Relaxed structures from a DFT study of these cases:
- trimethylindium adsorbed on a full inhibitor layer of butanethiol (bound by BuSH → C4H9S* + ½ H2; 5.6 per nm²) on bare TiN(100)
- the reaction [C4H9S]* + InMe3 → Me* + [C4H9S]InMe2 (InMe3 = trimethylindium) at a full inhibitor layer of butanethiol (bound by BuSH → C4H9S* + ½ H2; 5.6 per nm²) on bare TiN(100)
- trimethylindium adsorbed on a full inhibitor layer of butanethiol (bound by BuSH → C4H9S* + ½ H2; 5.6 per nm²), less one molecule per cell, on bare TiN(100)
- the reaction [C4H9S]* + InMe3 → Me* + [C4H9S]InMe2 (InMe3 = trimethylindium) at a full inhibitor layer of butanethiol (bound by BuSH → C4H9S* + ½ H2; 5.6 per nm²), less one molecule per cell, on bare TiN(100)
- the reaction InMe3 → InMe2* + Me* (InMe3 = trimethylindium) at a full inhibitor layer of butanethiol (bound by BuSH → C4H9S* + ½ H2; 5.6 per nm²), less one molecule per cell, on bare TiN(100)
- the reaction InMe3 → C3H8In* + H* (by C-H scission, on the surface's metal atoms; InMe3 = trimethylindium) at a full inhibitor layer of butanethiol (bound by BuSH → C4H9S* + ½ H2; 5.6 per nm²), less one molecule per cell, on bare TiN(100)

They can include metastable forms and reference structures, such as a clean host or a free molecule. Learned potentials proposed many of the starting structures, and made any amorphous part.

A slab (C39H90InN80S9Ti80), relaxed in r2SCAN+rVV10 with the first 80 atoms held:
299
Lattice="13.3585 0 0 0 13.3585 0 0 0 30" pbc="T T F"
N 0 0 6
N 6.679 0 6
Ti 4.676 0.668 6
Ti 11.355 0.668 6
N 2.672 1.336 6
N 9.351 1.336 6
Ti 0.668 2.004 6
Ti 7.347 2.004 6
N 5.343 2.672 6
N 12.023 2.672 6
Ti 3.34 3.34 6
Ti 10.019 3.34 6
N 1.336 4.008 6
N 8.015 4.008 6
Ti 6.011 4.676 6
Ti 12.691 4.676 6
N 4.008 5.343 6
N 10.687 5.343 6
Ti 2.004 6.011 6
Ti 8.683 6.011 6
N 0 6.679 6
N 6.679 6.679 6
Ti 4.676 7.347 6
Ti 11.355 7.347 6
N 2.672 8.015 6
N 9.351 8.015 6
Ti 0.668 8.683 6
Ti 7.347 8.683 6
N 5.343 9.351 6
N 12.023 9.351 6
Ti 3.34 10.019 6
Ti 10.019 10.019 6
N 1.336 10.687 6
N 8.015 10.687 6
Ti 6.011 11.355 6
Ti 12.691 11.355 6
N 4.008 12.023 6
N 10.687 12.023 6
Ti 2.004 12.691 6
Ti 8.683 12.691 6
Ti 0 0 8.112
Ti 6.679 0 8.112
N 4.676 0.668 8.112
N 11.355 0.668 8.112
Ti 2.672 1.336 8.112
Ti 9.351 1.336 8.112
N 0.668 2.004 8.112
N 7.347 2.004 8.112
Ti 5.343 2.672 8.112
Ti 12.023 2.672 8.112
N 3.34 3.34 8.112
N 10.019 3.34 8.112
Ti 1.336 4.008 8.112
Ti 8.015 4.008 8.112
N 6.011 4.676 8.112
N 12.691 4.676 8.112
Ti 4.008 5.343 8.112
Ti 10.687 5.343 8.112
N 2.004 6.011 8.112
N 8.683 6.011 8.112
Ti 0 6.679 8.112
Ti 6.679 6.679 8.112
N 4.676 7.347 8.112
N 11.355 7.347 8.112
Ti 2.672 8.015 8.112
Ti 9.351 8.015 8.112
N 0.668 8.683 8.112
N 7.347 8.683 8.112
Ti 5.343 9.351 8.112
Ti 12.023 9.351 8.112
N 3.34 10.019 8.112
N 10.019 10.019 8.112
Ti 1.336 10.687 8.112
Ti 8.015 10.687 8.112
N 6.011 11.355 8.112
N 12.691 11.355 8.112
Ti 4.008 12.023 8.112
Ti 10.687 12.023 8.112
N 2.004 12.691 8.112
N 8.683 12.691 8.112
Ti 4.674 0.662 10.23
Ti 11.376 0.674 10.237
Ti 7.364 2.01 10.221
Ti 3.313 3.335 10.248
N 1.335 4.006 10.243
Ti 6.003 4.656 10.246
Ti 12.716 4.666 10.226
N 10.689 5.338 10.245
Ti 1.983 6.005 10.221
Ti 8.671 6.021 10.206
Ti 4.677 7.352 10.216
Ti 11.344 7.363 10.22
Ti 0.685 8.673 10.217
Ti 7.326 8.674 10.235
Ti 3.341 10.006 10.221
Ti 10.027 10.027 10.22
N 1.332 10.691 10.247
Ti 6.023 11.362 10.219
Ti 12.671 11.357 10.234
Ti 2.011 12.707 10.239
Ti 8.682 12.692 10.24
N 6.68 0.007 10.26
N 2.665 1.339 10.251
N 9.362 1.326 10.28
Ti 0.65 2.015 10.265
N 5.339 2.663 10.277
N 12.022 2.676 10.267
Ti 10.024 3.314 10.256
N 8.018 4.012 10.266
N 4 5.341 10.271
N 6.674 6.665 10.265
N 13.344 6.685 10.262
N 2.675 8.005 10.255
N 9.34 8.028 10.257
N 12.029 9.348 10.262
N 5.339 9.359 10.268
N 8.019 10.678 10.264
N 4.009 12.014 10.261
N 10.683 12.033 10.268
N 0.007 13.355 10.268
N 7.403 2.04 12.247
Ti 10.683 5.345 12.227
N 8.726 6.05 12.23
N 4.722 7.354 12.246
N 4.633 0.629 12.29
N 11.403 0.681 12.271
Ti 2.664 1.34 12.306
N 3.351 3.352 12.348
N 5.951 4.64 12.315
N 12.68 4.707 12.33
Ti 3.991 5.355 12.317
N 1.959 6.024 12.262
N 11.277 7.329 12.267
N 7.269 8.646 12.279
N 0.728 8.705 12.256
N 3.286 9.98 12.269
N 10.078 10.046 12.266
Ti 1.34 10.692 12.254
N 12.666 11.322 12.335
N 6.073 11.381 12.253
N 2.028 12.679 12.329
N 8.616 12.656 12.29
Ti 6.682 0.017 12.382
Ti 9.371 1.304 12.385
N 0.67 2.009 12.379
Ti 5.361 2.643 12.354
Ti 12.028 2.676 12.424
N 10.013 3.343 12.405
Ti 8.018 4.022 12.384
Ti 6.692 6.637 12.36
Ti 13.348 6.726 12.362
Ti 2.7 7.994 12.406
Ti 9.33 8.046 12.36
Ti 12.03 9.332 12.359
Ti 5.32 9.376 12.376
Ti 8.027 10.665 12.364
Ti 4.024 12.013 12.356
Ti 10.671 12.034 12.388
Ti 0 13.301 12.37
Ti 1.308 4.041 12.474
H 2.431 2.323 14.191
H 2.787 0.532 14.522
S 6.472 1.343 14.545
S 7.746 5.368 14.529
S 12.886 8.077 14.505
S 8.868 9.395 14.505
S 4.87 10.901 14.497
C 1.474 4.449 14.571
S 3.637 7.184 14.61
S 10.219 13.311 14.551
H 2.46 4.882 14.757
H 0.711 5.198 14.799
C 2.556 1.525 14.922
S 0.456 12.424 14.893
S 12.165 2.89 14.953
H 10.729 7.105 15.007
H 6.617 8.666 15.022
H 9.789 2.867 15.123
H 2.672 10.103 15.112
H 8.048 12.474 15.227
H 1.335 3.646 15.288
H 5.669 4.47 15.388
H 11.695 11.337 15.354
H 4.603 0.182 15.536
H 3.38 1.85 15.551
H 1.506 6.727 15.62
C 11.654 7.268 15.575
C 7.554 8.743 15.584
C 3.613 10.277 15.648
C 9.017 12.591 15.724
C 6.673 4.623 15.8
H 12.068 6.289 15.838
C 5.557 0.554 15.904
C 10.582 2.83 15.872
H 7.845 7.728 15.856
C 12.641 11.439 15.889
In 0.644 1.368 15.98
H 7.088 3.635 16.016
C 2.443 7.13 15.988
H 3.985 9.303 15.966
H 13.09 10.446 15.972
H 9.378 11.587 15.958
H 6.131 13.029 16.189
H 10.547 4.914 16.344
H 2.239 8.163 16.277
H 10.524 1.86 16.353
H 11.059 9.091 16.521
H 6.942 10.577 16.512
H 2.898 12.094 16.559
H 8.436 1.033 16.754
H 4.855 2.396 16.776
H 6.043 6.386 16.841
C 11.374 8.089 16.825
C 7.374 9.618 16.816
C 10.423 3.966 16.869
H 3.227 5.329 16.87
C 3.396 11.165 16.859
C 8.899 0.069 16.995
C 5.376 1.484 17.091
C 6.632 5.488 17.05
H 11.966 13.049 17.119
H 9.38 3.95 17.215
C 2.911 6.329 17.189
H 9.364 7.423 17.159
H 8.357 9.836 17.247
H 7.649 5.826 17.285
H 4.367 11.444 17.281
C 12.453 12.074 17.254
H 9.906 0.291 17.363
H 6.357 1.815 17.444
H 12.31 8.2 17.388
H 5.533 8.692 17.442
H 1.578 10.213 17.516
H 3.787 6.805 17.648
H 12.374 3.691 17.725
H 0.935 5.699 17.729
C 10.305 7.464 17.715
H 0.077 12.277 17.693
H 3.646 0.47 17.85
H 10.662 11.024 17.806
H 7.14 12.459 17.795
H 10.574 6.428 17.922
C 6.503 8.96 17.88
C 2.567 10.455 17.927
H 5.051 4.418 18.05
C 0.728 1.625 18.134
C 11.353 3.873 18.074
C 8.137 12.753 18.131
C 4.608 0.825 18.232
C 1.783 6.203 18.211
H 6.969 8.018 18.18
H 3.041 9.493 18.162
C 11.646 11.24 18.235
C 6.068 4.76 18.264
H 0.963 2.667 18.359
H 6.662 3.856 18.444
H 12.136 10.273 18.376
H 8.643 11.821 18.402
H 1.542 1.003 18.51
H 1.429 7.206 18.481
H 13.165 1.346 18.638
H 10.903 1.809 18.594
H 11.383 4.832 18.599
H 5.148 13.289 18.563
H 9.766 9.219 18.888
H 5.808 10.772 18.862
C 10.096 8.189 19.038
H 1.939 12.23 19.012
H 7.539 1.231 19.126
H 3.791 2.622 19.119
C 10.928 2.795 19.062
C 6.293 9.826 19.114
H 2.558 4.445 19.209
C 2.416 11.266 19.206
C 8.019 0.279 19.366
C 4.374 1.748 19.418
H 9.924 2.998 19.444
H 5.456 6.518 19.383
C 2.193 5.443 19.463
C 6.064 5.62 19.52
H 11.017 12.912 19.465
H 9.341 7.686 19.647
H 11.022 8.224 19.619
H 7.246 10.065 19.592
C 11.49 11.934 19.581
H 3.391 11.469 19.657
H 9 0.507 19.786
H 5.317 2.106 19.837
H 7.077 5.945 19.776
H 11.609 2.736 19.914
H 5.668 9.319 19.853
H 1.809 10.738 19.944
H 2.996 5.96 19.994
H 12.464 12.095 20.049
H 7.426 13.153 20.145
H 3.823 1.24 20.213
H 1.357 5.322 20.154
H 10.878 11.346 20.269
H 5.662 5.073 20.376

A slab (C39H90InN80S9Ti80), relaxed in r2SCAN+rVV10 with the first 80 atoms held:
299
Lattice="13.3585 0 0 0 13.3585 0 0 0 30" pbc="T T F"
N 0 0 6
N 6.679 0 6
Ti 4.676 0.668 6
Ti 11.355 0.668 6
N 2.672 1.336 6
N 9.351 1.336 6
Ti 0.668 2.004 6
Ti 7.347 2.004 6
N 5.343 2.672 6
N 12.023 2.672 6
Ti 3.34 3.34 6
Ti 10.019 3.34 6
N 1.336 4.008 6
N 8.015 4.008 6
Ti 6.011 4.676 6
Ti 12.691 4.676 6
N 4.008 5.343 6
N 10.687 5.343 6
Ti 2.004 6.011 6
Ti 8.683 6.011 6
N 0 6.679 6
N 6.679 6.679 6
Ti 4.676 7.347 6
Ti 11.355 7.347 6
N 2.672 8.015 6
N 9.351 8.015 6
Ti 0.668 8.683 6
Ti 7.347 8.683 6
N 5.343 9.351 6
N 12.023 9.351 6
Ti 3.34 10.019 6
Ti 10.019 10.019 6
N 1.336 10.687 6
N 8.015 10.687 6
Ti 6.011 11.355 6
Ti 12.691 11.355 6
N 4.008 12.023 6
N 10.687 12.023 6
Ti 2.004 12.691 6
Ti 8.683 12.691 6
Ti 0 0 8.112
Ti 6.679 0 8.112
N 4.676 0.668 8.112
N 11.355 0.668 8.112
Ti 2.672 1.336 8.112
Ti 9.351 1.336 8.112
N 0.668 2.004 8.112
N 7.347 2.004 8.112
Ti 5.343 2.672 8.112
Ti 12.023 2.672 8.112
N 3.34 3.34 8.112
N 10.019 3.34 8.112
Ti 1.336 4.008 8.112
Ti 8.015 4.008 8.112
N 6.011 4.676 8.112
N 12.691 4.676 8.112
Ti 4.008 5.343 8.112
Ti 10.687 5.343 8.112
N 2.004 6.011 8.112
N 8.683 6.011 8.112
Ti 0 6.679 8.112
Ti 6.679 6.679 8.112
N 4.676 7.347 8.112
N 11.355 7.347 8.112
Ti 2.672 8.015 8.112
Ti 9.351 8.015 8.112
N 0.668 8.683 8.112
N 7.347 8.683 8.112
Ti 5.343 9.351 8.112
Ti 12.023 9.351 8.112
N 3.34 10.019 8.112
N 10.019 10.019 8.112
Ti 1.336 10.687 8.112
Ti 8.015 10.687 8.112
N 6.011 11.355 8.112
N 12.691 11.355 8.112
Ti 4.008 12.023 8.112
Ti 10.687 12.023 8.112
N 2.004 12.691 8.112
N 8.683 12.691 8.112
Ti 4.676 0.661 10.228
Ti 11.373 0.674 10.234
N 2.666 1.337 10.244
Ti 7.365 2.011 10.223
Ti 3.313 3.333 10.246
N 1.336 4.007 10.245
Ti 6.005 4.657 10.242
Ti 12.716 4.668 10.228
N 10.688 5.339 10.244
Ti 1.982 6.005 10.22
Ti 8.669 6.02 10.209
Ti 4.679 7.353 10.219
Ti 11.344 7.363 10.219
Ti 0.682 8.675 10.219
Ti 7.327 8.675 10.235
Ti 3.34 10.008 10.22
Ti 10.025 10.029 10.221
Ti 6.023 11.361 10.221
Ti 12.672 11.357 10.234
Ti 2.01 12.702 10.237
Ti 8.682 12.695 10.241
N 6.682 0.006 10.263
N 9.36 1.329 10.282
Ti 0.652 2.018 10.265
N 5.339 2.664 10.275
N 12.022 2.675 10.266
Ti 10.025 3.316 10.257
N 8.019 4.011 10.27
N 4 5.341 10.268
N 6.673 6.666 10.264
N 13.345 6.685 10.263
N 2.674 8.007 10.258
N 9.339 8.027 10.257
N 5.338 9.357 10.27
N 12.027 9.35 10.262
N 1.332 10.69 10.25
N 8.018 10.68 10.265
N 4.01 12.014 10.261
N 10.683 12.032 10.27
N 0.006 13.357 10.268
Ti 10.684 5.345 12.227
N 8.728 6.049 12.236
N 4.638 0.63 12.284
N 11.398 0.678 12.264
Ti 2.674 1.333 12.295
N 7.401 2.039 12.25
Ti 5.357 2.645 12.348
N 3.353 3.347 12.342
N 5.949 4.639 12.305
N 12.682 4.708 12.339
Ti 3.993 5.353 12.303
N 1.959 6.024 12.262
N 11.273 7.327 12.258
N 4.721 7.35 12.255
N 7.27 8.648 12.284
N 0.725 8.708 12.263
N 3.286 9.984 12.27
N 10.074 10.048 12.263
Ti 1.338 10.696 12.265
N 12.662 11.326 12.331
N 6.072 11.38 12.253
N 2.029 12.681 12.328
N 8.617 12.658 12.293
Ti 6.681 0.02 12.385
Ti 9.369 1.309 12.395
N 0.674 2.007 12.364
Ti 12.025 2.67 12.416
N 10.014 3.345 12.418
Ti 8.016 4.024 12.386
Ti 6.692 6.641 12.362
Ti 13.345 6.728 12.362
Ti 2.696 7.997 12.412
Ti 9.327 8.047 12.361
Ti 12.026 9.335 12.356
Ti 5.321 9.375 12.379
Ti 8.026 10.664 12.364
Ti 4.026 12.006 12.356
Ti 10.668 12.043 12.39
Ti 0.002 13.301 12.359
Ti 1.318 4.043 12.482
H 2.271 2.192 14.151
H 2.877 0.476 14.529
S 7.671 5.397 14.528
S 12.841 8.071 14.496
S 8.89 9.405 14.51
S 4.885 10.914 14.507
S 6.475 1.352 14.56
C 1.553 4.429 14.583
S 3.587 7.249 14.627
S 10.219 13.338 14.566
H 2.507 4.939 14.734
H 0.742 5.114 14.847
C 2.617 1.472 14.894
S 12.322 2.714 14.906
S 0.504 12.331 14.894
H 10.699 7.054 15.003
H 6.683 8.582 15.073
H 5.524 4.545 15.25
H 2.687 10.151 15.15
H 8.061 12.467 15.245
H 1.504 3.607 15.29
H 11.715 11.295 15.335
H 3.467 1.936 15.384
H 4.627 0.177 15.577
H 10.051 3.024 15.594
H 1.426 6.799 15.551
C 11.632 7.217 15.557
C 7.617 8.736 15.626
C 6.494 4.703 15.734
C 3.636 10.306 15.676
C 9.028 12.604 15.741
H 12.066 6.238 15.785
C 5.57 0.578 15.937
H 7.968 7.753 15.941
C 12.653 11.386 15.888
In 0.766 1.253 16.028
H 6.883 3.721 16.011
C 2.341 7.216 15.957
H 3.994 9.324 15.987
H 13.079 10.386 15.99
H 9.407 11.608 15.977
C 10.971 2.761 16.123
H 2.115 8.252 16.218
H 6.162 13.074 16.247
H 10.848 1.749 16.502
H 6.936 10.58 16.488
H 10.907 8.959 16.56
H 2.965 12.133 16.597
H 5.771 6.485 16.689
H 8.399 1.032 16.756
H 4.846 2.437 16.758
C 11.361 8.001 16.834
C 7.393 9.645 16.825
H 11.098 4.749 16.899
H 3.057 5.426 16.892
C 3.441 11.191 16.892
C 8.891 0.086 17.008
C 6.365 5.605 16.953
C 5.361 1.533 17.101
H 11.951 13.004 17.093
C 11.304 3.735 17.246
H 7.359 5.974 17.225
C 2.753 6.435 17.188
C 12.441 12.033 17.243
H 9.538 6.957 17.293
H 12.317 8.226 17.321
H 8.365 9.908 17.258
H 4.417 11.446 17.317
H 9.888 0.343 17.376
H 6.334 1.873 17.469
H 12.377 3.69 17.451
H 5.558 8.724 17.468
H 1.601 10.273 17.528
H 8.59 3.084 17.653
H 0.742 5.87 17.669
H 3.621 6.902 17.668
H 0.058 12.242 17.698
H 3.605 0.555 17.846
C 10.455 7.259 17.813
H 10.652 10.965 17.779
H 7.166 12.421 17.821
H 4.742 4.587 17.942
C 6.531 8.99 17.898
C 2.591 10.492 17.949
H 10.947 6.335 18.127
C 8.155 12.747 18.149
C 4.567 0.899 18.239
C 0.585 1.6 18.161
H 8.851 4.752 18.152
C 5.768 4.893 18.162
C 1.593 6.341 18.177
H 6.997 8.046 18.195
H 3.043 9.52 18.183
C 11.626 11.2 18.22
H 6.327 3.971 18.339
H 0.917 2.617 18.376
C 9.043 3.711 18.423
H 1.266 7.353 18.447
H 12.127 10.241 18.379
H 8.694 11.833 18.415
H 12.915 1.48 18.499
C 10.538 3.46 18.538
H 5.089 0.001 18.589
H 1.222 0.905 18.709
H 10.72 2.424 18.847
H 9.597 9.001 18.795
H 5.846 10.802 18.891
H 1.994 12.278 19.03
H 3.761 2.721 19.091
C 10.107 8.071 19.054
C 6.331 9.854 19.136
H 7.431 1.163 19.171
H 2.268 4.544 19.181
C 2.444 11.302 19.23
H 10.953 4.09 19.333
H 5.235 6.669 19.301
C 8.015 0.267 19.385
C 4.326 1.842 19.409
H 8.528 3.506 19.364
C 1.945 5.558 19.433
C 5.795 5.739 19.427
H 10.959 12.88 19.418
H 11.007 8.334 19.616
H 7.288 10.089 19.61
C 11.444 11.909 19.554
H 6.822 6.008 19.692
H 9.451 7.507 19.722
H 3.418 11.481 19.693
H 8.99 0.594 19.753
H 5.267 2.193 19.84
H 5.709 9.345 19.876
H 2.763 6.034 19.979
H 1.815 10.789 19.96
H 12.409 12.091 20.034
H 1.092 5.475 20.11
H 3.757 1.35 20.202
H 10.829 11.324 20.242
H 7.516 13.089 20.196
H 5.362 5.201 20.273

A slab (C36H81N80S9Ti80), relaxed in r2SCAN+rVV10 with the first 80 atoms held:
286
Lattice="13.3585 0 0 0 13.3585 0 0 0 27.5" pbc="T T F"
N 0 0 6
N 6.679 0 6
Ti 4.676 0.668 6
Ti 11.355 0.668 6
N 2.672 1.336 6
N 9.351 1.336 6
Ti 0.668 2.004 6
Ti 7.347 2.004 6
N 5.343 2.672 6
N 12.023 2.672 6
Ti 3.34 3.34 6
Ti 10.019 3.34 6
N 1.336 4.008 6
N 8.015 4.008 6
Ti 6.011 4.676 6
Ti 12.691 4.676 6
N 4.008 5.343 6
N 10.687 5.343 6
Ti 2.004 6.011 6
Ti 8.683 6.011 6
N 0 6.679 6
N 6.679 6.679 6
Ti 4.676 7.347 6
Ti 11.355 7.347 6
N 2.672 8.015 6
N 9.351 8.015 6
Ti 0.668 8.683 6
Ti 7.347 8.683 6
N 5.343 9.351 6
N 12.023 9.351 6
Ti 3.34 10.019 6
Ti 10.019 10.019 6
N 1.336 10.687 6
N 8.015 10.687 6
Ti 6.011 11.355 6
Ti 12.691 11.355 6
N 4.008 12.023 6
N 10.687 12.023 6
Ti 2.004 12.691 6
Ti 8.683 12.691 6
Ti 0 0 8.112
Ti 6.679 0 8.112
N 4.676 0.668 8.112
N 11.355 0.668 8.112
Ti 2.672 1.336 8.112
Ti 9.351 1.336 8.112
N 0.668 2.004 8.112
N 7.347 2.004 8.112
Ti 5.343 2.672 8.112
Ti 12.023 2.672 8.112
N 3.34 3.34 8.112
N 10.019 3.34 8.112
Ti 1.336 4.008 8.112
Ti 8.015 4.008 8.112
N 6.011 4.676 8.112
N 12.691 4.676 8.112
Ti 4.008 5.343 8.112
Ti 10.687 5.343 8.112
N 2.004 6.011 8.112
N 8.683 6.011 8.112
Ti 0 6.679 8.112
Ti 6.679 6.679 8.112
N 4.676 7.347 8.112
N 11.355 7.347 8.112
Ti 2.672 8.015 8.112
Ti 9.351 8.015 8.112
N 0.668 8.683 8.112
N 7.347 8.683 8.112
Ti 5.343 9.351 8.112
Ti 12.023 9.351 8.112
N 3.34 10.019 8.112
N 10.019 10.019 8.112
Ti 1.336 10.687 8.112
Ti 8.015 10.687 8.112
N 6.011 11.355 8.112
N 12.691 11.355 8.112
Ti 4.008 12.023 8.112
Ti 10.687 12.023 8.112
N 2.004 12.691 8.112
N 8.683 12.691 8.112
Ti 4.682 0.652 10.221
Ti 11.373 0.672 10.221
N 2.668 1.338 10.24
Ti 0.64 1.992 10.229
Ti 7.351 2.019 10.235
Ti 10.019 3.318 10.234
Ti 3.36 3.351 10.24
N 1.338 4.005 10.239
Ti 5.997 4.667 10.237
Ti 12.691 4.686 10.214
Ti 1.996 6.025 10.22
Ti 8.685 6.015 10.223
Ti 4.688 7.341 10.232
Ti 11.342 7.35 10.226
Ti 0.678 8.694 10.226
Ti 7.333 8.677 10.234
Ti 3.331 10.004 10.235
Ti 10.03 10.028 10.22
Ti 6.024 11.356 10.22
Ti 12.68 11.358 10.24
Ti 2.01 12.675 10.214
Ti 8.669 12.69 10.238
N 6.679 0.009 10.266
N 9.354 1.327 10.274
N 5.343 2.664 10.271
N 12.021 2.679 10.256
N 8.012 4.015 10.272
N 4 5.347 10.272
N 10.686 5.336 10.263
N 6.682 6.668 10.273
N 13.351 6.692 10.257
N 2.677 8.008 10.271
N 9.343 8.024 10.264
N 12.028 9.347 10.268
N 5.338 9.354 10.267
N 1.33 10.69 10.271
N 8.019 10.679 10.269
N 4.013 12.006 10.263
N 10.681 12.034 10.269
N 0.009 13.349 10.268
N 11.428 0.696 12.247
Ti 2.672 1.34 12.225
Ti 1.327 4.011 12.229
N 10.078 10.054 12.245
N 4.61 0.622 12.255
N 7.409 2.035 12.287
N 9.978 3.327 12.31
N 5.941 4.64 12.298
N 12.732 4.715 12.268
Ti 10.711 5.317 12.303
N 1.933 5.993 12.275
N 8.739 6.045 12.251
N 11.287 7.322 12.269
N 4.735 7.375 12.266
N 0.723 8.714 12.276
N 7.285 8.65 12.3
N 3.278 9.986 12.297
N 12.63 11.325 12.302
N 6.066 11.383 12.254
N 2.066 12.704 12.252
N 8.609 12.659 12.29
Ti 6.66 0.031 12.371
Ti 9.358 1.32 12.379
N 0.672 2.001 12.396
Ti 5.342 2.658 12.379
Ti 12.025 2.67 12.4
N 3.332 3.336 12.433
Ti 8.012 4.031 12.387
Ti 3.992 5.346 12.385
Ti 6.697 6.652 12.379
Ti 13.346 6.715 12.365
Ti 2.69 7.988 12.369
Ti 9.337 8.043 12.368
Ti 12.036 9.323 12.363
Ti 5.342 9.368 12.38
Ti 1.323 10.715 12.376
Ti 8.028 10.673 12.372
Ti 4.025 11.978 12.362
Ti 10.681 12.045 12.379
Ti 0.028 13.338 12.389
S 10.252 0.123 14.474
S 6.118 1.432 14.51
S 7.652 5.415 14.532
S 3.625 6.711 14.523
S 12.868 7.982 14.537
S 8.979 9.48 14.508
S 4.974 10.75 14.525
H 0.444 4.231 14.606
S 0.87 12.179 14.556
S 11.52 3.49 14.653
H 10.66 7.054 14.847
H 3.886 0.557 14.878
H 0.712 1.827 15.096
H 1.425 5.973 15.114
H 12.188 11 15.097
H 5.498 4.579 15.216
H 6.825 8.67 15.238
H 8.095 12.663 15.206
H 2.845 9.887 15.296
C 13.163 3.762 15.372
C 4.741 0.813 15.519
C 11.572 7.091 15.456
H 11.911 6.062 15.577
C 12.861 11.668 15.648
C 6.452 4.745 15.726
C 2.374 6.029 15.652
C 7.795 8.826 15.723
C 9.037 12.929 15.699
C 3.83 10.036 15.752
C 0.476 2.511 15.919
H 2.677 5.011 15.923
H 12.301 12.575 15.872
H 6.83 3.769 16.042
H 8.166 7.846 16.03
H 4.223 9.047 16.003
H 5.074 13.233 15.965
H 3.891 2.696 16.132
H 8.449 1.566 16.221
H 13.068 4.505 16.167
H 9.437 12.021 16.159
H 1.431 2.822 16.361
H 12.123 1.353 16.457
C 4.343 1.809 16.597
H 5.881 6.635 16.571
H 1.825 7.873 16.58
H 10.727 8.651 16.648
H 7.225 10.707 16.595
C 8.823 0.671 16.73
H 0.382 10.008 16.665
H 3.126 11.799 16.747
C 11.266 7.712 16.806
C 6.274 5.673 16.918
C 2.21 6.895 16.89
C 7.661 9.756 16.92
C 13.346 10.996 16.922
C 13.003 1.769 16.959
C 3.733 10.92 16.989
H 2.498 0.824 17.107
H 5.245 2.161 17.109
H 9.786 0.949 17.172
H 9.531 6.488 17.158
H 4.732 11.292 17.249
H 0.228 0.918 17.325
H 3.189 7.072 17.348
H 12.2 7.97 17.319
H 8.659 9.987 17.314
H 0.816 11.574 17.345
H 7.253 5.874 17.369
H 6.889 13.349 17.372
H 4.36 4.906 17.532
H 0.289 6.113 17.461
H 11.347 10.443 17.505
C 3.392 1.2 17.619
H 5.812 8.932 17.632
C 10.443 6.782 17.69
C 7.85 0.263 17.828
H 11.845 3.4 17.804
H 11.003 5.852 17.854
C 1.271 6.278 17.919
H 2.19 9.749 17.93
H 11.485 12.909 17.942
C 5.344 5.089 17.977
C 6.811 9.145 18.027
C 12.24 10.867 17.973
H 3.873 0.325 18.067
C 12.553 2.633 18.129
H 1.646 5.287 18.204
C 3.148 10.199 18.199
H 2.555 3.085 18.3
H 5.721 4.108 18.287
H 7.234 8.177 18.314
H 8.217 12.717 18.326
H 7.332 2.299 18.356
H 3.804 9.366 18.475
H 0.041 3.134 18.607
C 3.002 2.178 18.718
H 12.556 10.144 18.733
C 11.875 12.18 18.655
C 7.646 1.374 18.847
H 12.05 2.029 18.889
H 4.826 6.973 18.927
H 0.688 8.119 18.905
H 9.557 8.359 18.885
C 10.099 7.421 19.029
H 6.278 11.014 18.992
H 12.747 12.628 19.141
C 5.202 5.984 19.201
C 1.111 7.144 19.161
H 2.273 11.939 19.156
H 3.877 2.484 19.297
C 6.707 10.043 19.251
H 8.576 1.592 19.376
H 2.278 1.739 19.407
C 2.96 11.123 19.395
H 11.11 12.026 19.419
H 6.89 1.113 19.591
H 9.478 6.767 19.645
H 2.077 7.321 19.642
H 11.007 7.652 19.593
H 6.166 6.128 19.694
H 7.694 10.227 19.685
H 3.909 11.572 19.699
H 4.512 5.554 19.931
H 0.45 6.676 19.894
H 6.08 9.595 20.025
H 2.554 10.586 20.255
